Formula & Symmetry & Method & Theoretical smallest valence-to-conduction band separation at the same k-point [eV] & ρ_calc [g/cm³] & Energy relative to competing phases [meV/atom] \\
\hline
InHf2O5F & Imm2 & HSE & 5.06 & 9.43 & 119 \\